First-principles data

silicon carbide (space group P6$_{3}$mc), Nb_Si at the C-core 30° Shockley partial in the basal plane, 4H polytype, Burgers vector 1/3⟨1-100⟩, line along ⟨11-20⟩, glide plane (0001), core structure: glide set, with its core atoms paired along the line, one defect per 12.3 Å of line by HSE06 on r2SCAN geometries (remark: the same calculation in r2SCAN missed its lab check in Si; the core shifts or is rebuilt, so it depends on the defects' spacing) => binding energy to the dislocation (positive if they attract, Fermi level 0.46 eV above the valence band) 0.79 eV, binding energy to the dislocation (positive if they attract, Fermi level 2.39 eV above the valence band) 2.29 eV
zirconium (space group P6$_{3}$/mmc), Ti_Zr at the prismatic ⟨a⟩ edge dislocation, slip vector 1/3⟨11-20⟩, slip plane (1$\bar{1}$00), dislocation line parallel to [0001], linear defect density 1 per 10.2 Å by r2SCAN on PBEsol geometries (remark: this method missed its lab check in other metals) => binding energy to the dislocation (positive if they attract) 0.25 eV
Ge (space group Fd-3m), interstitial F at the Lomer edge dislocation, Burgers vector 1/2⟨110⟩, line along ⟨110⟩, glide plane (001), core structure: 5/7 ring, one defect per 16.1 Å of line by HSE06 on r2SCAN geometries (remark: the same calculation in r2SCAN missed its lab check in Si; an electronic state is unsure; the crystal between the cell's cores is strongly sheared) => binding energy to the dislocation (positive if they attract, charge +1) 1.15 eV, binding energy to the dislocation (positive if they attract, charge -1) 0.92 eV
silicon (space group Fd$\bar{3}$m), Mo_Si at the 60° perfect dislocation, Burgers vector 1/2⟨110⟩, line along ⟨110⟩, glide plane (111), core structure: glide set, with a 5/7 ring and its core atoms paired along the line, one defect per 15.4 Å of line by r²SCAN (remark: this method missed its lab check) => binding energy to the dislocation (positive if they attract, Fermi level 0.21 eV above the valence band) 1.07 eV, binding energy to the dislocation (positive if they attract, Fermi level 0.34 eV above the valence band) 0.98 eV